First-principles data

At the r2SCAN+rVV10 level, the etch step ClF3(g) → ClF2 (near the surface, with no covalent bond to it) + F (on 1 Se), where the ClF2 is held as an anion (ClF3 breaking its Cl-F bond) on monolayer MoSe2 (1.51 nm² cell) (remark: charges from the smooth valence density) shows a Bader effective charge of the reacting Se atom at the reaction's saddle point of -0.38 e, a Bader effective charge of the reacting Cl atom at the reaction's saddle point of 1.01 e and a Bader effective charge of the reacting F atom at the reaction's saddle point of -0.40 e. According to r2SCAN, a N-on-B antisite in cubic BN (net spin 1 μB at charge +1 and 0 μB at charge 0) (remark: such barriers missed their lab check, and real ones can be far lower) has a Marcus barrier height for electron trapping at the defect with charge +1 of 0.82 eV, a height of the crossing point above the initial-state minimum in the configuration coordinate diagram, hole capture at q = 0 of 0.58 eV and a non-radiative hole-capture barrier by Marcus theory, starting from charge state 0 of 0.56 eV. According to PBEsol on r2SCAN+rVV10 geometries, a freestanding ZrO2 membrane with (001) faces and 6 cation layers, derived from the monoclinic P21/c polymorph (2×1 cell, bare, doped with 1 Ca for Zr and 1 O vacancy per 54 Å² cell, dopants in the outermost cation layer) (remark: not checked against measurements) has an energy of solution per Ca ion, rock-salt CaO taken up, monoclinic ZrO2 given off of -0.628 eV per Ca and a vacuum-level step change ΔΔE_vac (doped minus undoped, dopant side minus opposite side) of -1.37 eV. At the RPBE//rev-vdW-DF2 level, the reaction Co(iPr-amd)2(g) + 3/2 chd(g) → Co(s) + 21/2 C2H4(g) + 4 HCN(g) (chd: 1,3-cyclohexadiene, iPr-amd: N,N'-diisopropylacetamidinate) (remark: this method missed its lab check, putting depositions too far uphill) shows an electronic energy of reaction of 8.94 eV, a thermodynamic driving force as ΔG of reaction at 200 °C, each gas at 1 bar of -1.78 eV, a thermodynamic driving force as ΔG of reaction at 300 °C, each gas at 1 bar of -3.76 eV and a thermodynamic driving force as ΔG of reaction at 400 °C, each gas at 1 bar of -5.73 eV. At the PBEsol level, an adsorbed Pt4 cluster on otherwise adsorbate-free wurtzite ZnO(10-10) (lowest form found, unreacted with the surface) (remark: the same calculation in r2SCAN+rVV10 missed its lab check; the intact adatom is only metastable; rests on an intact structure that is metastable against reacting with the surface) shows a binding energy per atom relative to isolated adatoms (positive = bound) of 1.35 eV and an E_detach (one atom to an isolated adatom) of 1.77 eV. According to PBE0-D3(BJ)//ωB97X-D3(BJ), a ligand-transfer intermediate in the gas-phase reaction MoOCl3 + Zn(C2H5)2 → MoO(C2H5)Cl2 + Zn(C2H5)Cl (doublet, with both the old and the new bonds, off the path) (remark: not checked against measurements) has a H_rel (298 K, separated reactants as zero) of -67.8 kJ/mol. At the LAK on r2SCAN geometries level, an O atom (bonded to 2 Ga and 2 Zn; 3.38 Å from the defect) at an O vacancy holding two H (charge +2; as one H on metal and a hydroxyl; the missing O was bonded to 2 Ga and 1 Zn; nearest metals Ga at 1.5 Å, Zn at 2.4 Å, Ga at 2.5 Å, Zn at 3.1 Å and Zn at 3.3 Å) in a-GaZnO (Ga:Zn = 1:1) (remark: such values missed their lab check; a learned potential made the glass; the sign means little, as η is near 1) shows a ¹⁷O C_Q of -1.89 MHz. At the optB88-vdW//rev-vdW-DF2 level, the reaction Cu(s) + HI(g) → CuI(s) + 1/2 H2(g) (remark: not checked against measurements) shows an electronic energy of reaction of -0.77 eV, a thermodynamic driving force as ΔG of reaction at 200 °C, each gas at 1 bar of -0.39 eV, a thermodynamic driving force as ΔG of reaction at 300 °C, each gas at 1 bar of -0.32 eV and a thermodynamic driving force as ΔG of reaction at 400 °C, each gas at 1 bar of -0.25 eV. According to HSE06, B on Si's site with added H near the interface of pseudomorphic Si0.75Ge0.25 on Si(001) (7.6 Å into the Si0.75Ge0.25 from interface 1) (remark: one site in one model; the passivant doesn't stay bonded at the defect) has a M_tot (spin) for charge state -2 of 0.00 μB. According to r2SCAN+rVV10, a gain peak (mostly the rock of CH3 bonded to O) in the infrared difference spectrum (after less before, reacting groups only, field normal to the surface, 20 cm-1 line width) of the step O-HfCl3* + MeOH → O-HfCl2(OMe)* + HCl (earlier: HfCl4 binds at O-H and loses Cl as HCl) on OH-terminated α-cristobalite SiO2(101) with 4.9 single Si-OH groups per nm² (1.6 nm² cell) (remark: such values missed their lab check in r2SCAN+rVV10; the product may have lower forms) has a harmonic vibrational frequency of 1181 cm⁻¹. At the PBEsol on rescaled r2SCAN geometries level, a free-standing 5.08 nm thick (100) film of TiN [Fm-3m] (24 atomic layers, 300 K, current along [011]) (remark: not checked against measurements) shows a ballistic Landauer conductance per width of 80.0 G₀/nm, a ballistic conductance per unit cross-sectional area of 1.23 ×10¹⁵ S/m², a ballistic G/A as a fraction of the bulk value of 0.969 and a conductivity ratio σ/σ_bulk assuming equal, constant relaxation times of 0.930. At the r2SCAN+rVV10 level, the reaction Zn-O + HF → Zn-F + H-O of one molecule with one Zn-O bond in a-Zn2SiO4 (at one 2.03 Å bond picked for a low product, with the attacked Zn bonded to 4 O, and the leaving O to 1 Si and 2 Zn at angles of 91° and 139° to the bond, in the product) (remark: a learned potential made the glass; other bonds change too; the molecule splits at another bond first; the attacked bond doesn't fully break) shows a net atomic charge on the attacked Zn (Bader) of 1.38 e, a QTAIM charge of the leaving O atom of -1.47 e, a partial charge (Bader) on the molecule's F of -0.77 e and an atoms-in-molecules (AIM) net charge of the transferred hydrogen of 0.67 e. At the r2SCAN level, an O vacancy near the interface of monoclinic HfO2(001) on amorphous SiO2 (0.8 Å into the monoclinic HfO2 from interface 2, total charge 0, reaction: among the atoms of the O vacancy + H2, a step that forms Hf-H) (remark: one path at one site in one model; a more direct path may be much lower; the start was held apart, and is no minimum; a doubtful saddle; no saddle lies above both ends; not checked against measurements) shows a barrier for the forward reaction of 0.00 eV. At the PBEsol level, a random distribution of I on the Ir sublattice of Ir [Fm-3m, no. 225] (2.9 per 100 lattice sites) shows a DOS at EF of 0.91 states/(eV atom). According to r2SCAN+rVV10, a perovskite-type BaTiO3/BaSnO3 superlattice with (001) interfaces (3 and 1 cation planes in turn, stress-free, space group Amm2, pseudocubic axes a ≤ b) (remark: not checked against measurements) has a site-averaged Ti polar displacement δa of 0.140 Å, a mean Ti polar displacement along the b axis of 0.140 Å and a polar displacement parallel to c averaged over titanium sites of 0.000 Å. According to PBEsol ΔSCF on r2SCAN+rVV10 geometries, an O atom (in CHO2; bonded to C; accepting an H bond from N) of the adsorbed product of the step NH2* + HCOOH → O2CH* + NH3 on Si3N4(10-10) (β phase, NH2: 4.5 nm⁻², NH: 4.5 nm⁻²) (coverage 0.76 per nm²) (remark: its lab check passed, but had no case like this; the product may have lower forms; less sure, as electrons probably drifted into a level that the hole pulls down) has an O 1s binding energy (referenced to the vacuum level of the adsorbate-free surface, calibrated to one measured line) of 536.58 eV. At the RPBE level, a lead adatom on iron (100) shows an adatom–surface-atom exchange energy of 0.661 eV. At the LDA level, Mn at the (21-31) twin GB in Ru (hcp) (substituting for Ru, 1.07 solute atoms per nm²) shows a magnetic moment of the Mn solute of 1.77 μB. According to LAK on r2SCAN geometries, an O atom (bonded to 1 In and 2 Ga; 2.88 Å from the defect) at an O vacancy (charge 0; the missing O was bonded to 3 Ga; nearest metals Ga at 2.2 Å, Ga at 2.3 Å, Ga at 2.3 Å, Zn at 2.8 Å and Ga at 3.1 Å) in a-In–Ga–Zn–O with cation ratio In:Ga:Zn = 1:4:1 (remark: such values missed their lab check; a learned potential made the glass; includes a lasting rearrangement of the glass) has a ¹⁷O C_Q of 5.71 MHz. At the HSE06+D3(BJ) level, a Mo vacancy near the interface of a-HfO2 on single-layer MoS2 (3.1 Å into the monolayer MoS2 from interface 2, at a site bonded to 6 S) (remark: one site in one model; the carrier is trapped on other atoms nearby; not converged with the cell's size; this method missed its lab check; includes rebonding) shows a total mass-weighted displacement, +1/-1 of 13.9 amu^½ Å. At the HSE06 level, an O–Zn defect pair (O_{P}–Zn_{Ga}) in zinc-blende GaP [F-43m, no. 216] (charge -1, spin 1/2, about Cs symmetry, nucleus: P with 4 Ga at 2.35 to 2.38 Å, 2.38 Å from the atom with the most spin, mean of 2 alike) (remark: this charge is never the stable one; the isotropic part lacks core polarization) shows a ³¹P A-tensor principal component of least magnitude of 97.4 MHz, a ³¹P A-tensor principal component of second-largest magnitude of 102 MHz and a largest-magnitude principal value of the ³¹P hyperfine tensor of 143 MHz. At the HSEsol level, Hf on Y's site next to a vacancy of O in cubic Y2O3 [Ia-3] (in its lowest form at each charge) (remark: not checked against measurements) shows a trap level Et − Ev (0/+) of 5.11 eV, a dε(+1/0)/dP, referenced to the VBM of 9 meV/GPa and a pressure dependence of the (+1/0) level depth below EC, d(EC − ET)/dP of 18 meV/GPa. At the LAK on r2SCAN geometries level, an O atom (bonded to 4 Zn; 3.53 Å from the defect) at an O vacancy holding two H (charge 0; as two H on metals; the missing O was bonded to 1 Ga and 3 Zn; nearest metals Ga at 1.7 Å, Zn at 2.2 Å, Zn at 2.4 Å, Zn at 2.5 Å and Zn at 3.3 Å) in amorphous Ga-Zn oxide (Ga:Zn = 1:2) (remark: such values missed their lab check; a learned potential made the glass; includes a lasting rearrangement of the glass) shows a ¹⁷O C_Q of 2.91 MHz. According to ωB97M-V/SMD//B3LYP-D4, the aqueous cleavage of the Si-O bond of SiF3-OTi(OH)3 (a cluster model of a silicate of Ti) by HF with H3O⁺ (3 further explicit waters, etchant at 1 mol/L, its parts already together, associative path) (remark: this method missed its lab check; includes the metal's uptake of water; the metal may hold too few waters; forms with a further bridge, which can be much lower, were left out) has a Gibbs free energy of association of the separated reactants into the reactant complex at 25 °C of -10.0 kJ/mol, a ΔG‡(TS1) relative to separated reactants (Si–F formation + 2 H transfers, 25 °C) of -3.1 kJ/mol, a relative Gibbs energy of intermediate 1 (adduct, 25 °C, separated reactants = 0) of -38.1 kJ/mol, a G_rel(TS2) at 25 °C (Si–O bond making, isolated reactants = 0) of -18.2 kJ/mol, a G_rel of intermediate 2 (adduct, 25 °C, reference: reactants at infinite separation) of -39.3 kJ/mol and a Gibbs free energy of TS3 (Si-O bond cleavage and H transfer) relative to the separated reactants at 25 °C of -7.0 kJ/mol. According to r2SCAN on HSE06 geometries, an Au–Se defect pair (Au_{Si}–Se_{Si}) in diamond cubic Si (charge +2, spin 1/2, about Cs symmetry, nucleus: Si with 4 Si at 2.35 to 2.36 Å, 3.76 Å from the atom with the most spin, mean of 2 alike) (remark: the isotropic part lacks core polarization) has a Fermi-contact hyperfine coupling a for silicon-29 of -19.9 MHz and a silicon-29 dipolar hyperfine coupling constant (A∥ − A_iso)/2 of -4.70 MHz. According to PBEsol (partly with r2SCAN force constants) + T-matrix, Cu at an interstitial site in zinc-blende InAs [F-43m, no. 216] (charge +1) (remark: not checked against measurements; the defect's scattering is probably a little low; a charged defect's resonance can depend on the cell's size; the host's gap nearly or wholly closes in this functional) has a lowest phonon resonance frequency (sharp or broad resonance) in the scattering phase shifts of 1.1 THz. At the HSE06 on r2SCAN geometries level, a Ga atom (bonded to 6 O; 3.81 Å from the defect) at an O vacancy holding one H (charge +1; as H on metal; the missing O was bonded to 2 In, 1 Ga and 1 Zn; nearest metals Ga at 1.8 Å, Zn at 2.1 Å, In at 2.2 Å, In at 2.5 Å and In at 3.4 Å) in a-In–Ga–Zn–O with cation ratio In:Ga:Zn = 3:2:1 (remark: such values missed their lab check; a learned potential made the glass) shows a quadrupole interaction constant C_Q of the ⁷¹Ga nucleus of 17.0 MHz. At the ωB97M-V//ωB97X-D3(BJ) level, gaseous TiF4(NCMe) (name: (acetonitrile)tetrafluorotitanium) (remark: not checked against measurements; the ion may have a lower form) shows an adiabatic electron affinity (anion is a weakly bound complex of fragments) of 1.75 eV. According to HSE06, a C-on-O substitution in β-Ga2O3 [C2/m, no. 12] (charge -1, spin 1/2, on the O site with 3 Ga at a mean 1.87 Å, about Cs symmetry, nucleus: O with 3 Ga at 1.87 to 1.94 Å, 3.06 Å from the atom with the most spin, mean of 2 alike) has a principal component of A(¹⁷O) with the smallest absolute value of -4.84 MHz, an oxygen-17 hyperfine interaction tensor eigenvalue with the middle absolute value of -5.00 MHz, a ¹⁷O HFC principal value Aii (greatest in magnitude) of -11.7 MHz and a core contribution to the ¹⁷O Fermi contact term of 1.51 MHz. According to r2SCAN ΔSCF on HSE06 geometries, an O atom (bonded to 2 Zn at 1.97 to 2.29 Å and 2 In at 2.14 to 2.21 Å; 2.6 Å from the defect's centre; 3.2 Å into the amorphous In3GaZn2O8 from the interface) at an O vacancy (charge 0; 5.2 Å into the amorphous In3GaZn2O8 from the interface) in a stack of amorphous In3GaZn2O8 with an amorphous Al2O3 overlayer (remark: atoms' shifts narrowly missed their lab check; one small model of the interface) has an O 1s core-level shift (CLS) referenced to the same atom in the defect-free cell of -0.04 eV. According to r2SCAN+rVV10//rev-vdW-DF2, the reaction Si2H6* → 2 SiH3* on Ni/Si-terminated NiSi(111) precovered with 0.6 iPr-dad per nm² (1.54 nm² cell, iPr-dad: 1,4-diisopropyl-1,4-diazabutadiene) (remark: the same calculation in rev-vdW-DF2 missed its lab check on clean surfaces' barriers) has a reverse Ea relative to isolated adsorbed products of 2.00 eV and an ETS − E(gas-phase reactant) of -0.14 eV. According to r2SCAN+rVV10, a substrate-free Hf0.5Zr0.5O2 film 6 cation layers thick, cut parallel to the (101) plane of the tetragonal P42/nmc crystal (indexed on a 3.6 × 3.6 × 5.2 Å cell, Hf and Zr in alternate planes, bare, doped with 1 Y for Hf and 1 interstitial H per 45 Å² cell, dopants in the outermost cation layer) (remark: not checked against measurements) has an Y incorporation energy (sources: bixbyite Y2O3 and H2O, sink: monoclinic HfO2) of -2.038 eV per Y and a vacuum-level step change ΔΔE_vac (doped minus undoped, dopant side minus opposite side) of -1.33 eV.